Simulation summary

formula	symmetry	system	method	remark	result
AlAuIn$_{2}$O$_{6}$	P$\bar{1}$, no. 2	-	hybrid DFT (HSE06)	-	lowest q = 0 optical phonon frequency ν$_{opt}$ (minus sign if imaginary) 88.39 cm⁻¹
AgCo$_{3}$Ni$_{2}$	P4/mmm, no. 123	-	OFR2	-	total magnetic moment per atom 1.12 μB/atom
sulvanite-type copper vanadium telluride	-	-	DFT (PBEsol)	without LO-TO splitting	highest phonon wavenumber at q = 0 (without LO–TO splitting) 288 cm⁻¹
Zn5S2Te3	I-4m2	-	WC	-	volume per atom 24.0 Å3/atom
B19 TiPt	Pmma	+2.25% shear strain between [100] and [010]	DFT (r2SCAN)	-	theoretical band gap 0.00 eV
Sc$_{2}$SiTe	R3m, no. 160	same cell size and shape as Sc$_{2}$GeTe	DFT (r2SCAN)	doubtful	phonon-limited basal-plane resistivity at room temperature 39.45 μΩ·cm; phonon contribution to the c-axis resistivity at room temperature 36.40 μΩ·cm; electron-phonon coupling constant λ 0.123; 300 K electron mean free path 17.20 nm
B$_{7}$NP$_{6}$	R3, no. 146	same cell size and shape as B$_{7}$NAs$_{6}$	DFT (PBEsol)	without LO-TO splitting	highest phonon wavenumber at q = 0 (without LO–TO splitting) 745 cm⁻¹
Hf2Nb2Cu	I4/mmm	-	PET-OMat-S (machine-learned potential)	-	elastic constant C$_{44}$ 34.89 GPa; ν (Hill average) 0.368; v$_{L}$ (polycrystal) 4.041 km/s; polycrystalline shear wave velocity 1.846 km/s; Debye temperature derived from elastic moduli 234.4 K
YHf2N3	I4/mmm	-	hybrid DFT (HSE06)	-	bulk modulus B$_{0}$ 242 GPa
BP (boron monophosphide)	P6$_{3}$/mmc, no. 194	-	vdW-DF3-opt2	-	density of states within about 0.2 eV of the Fermi energy 0.281 states/eV per atom; average Fermi velocity 10.55 10⁵ m/s; energy difference ΔE with respect to the zincblende phase 1182 meV per atom
La$_{3}$S$_{3}$Se$_{2}$TeTl$_{3}$	Cm, no. 8	+5.4% shear deformation between [100] and [010]	DFT (r2SCAN)	-	static ε$_{r}$ 21.5
Ru5Cu	P-62m	-	DFT (r2SCAN)	-	electron-phonon resistivity at 300 K 27.0 μΩ·cm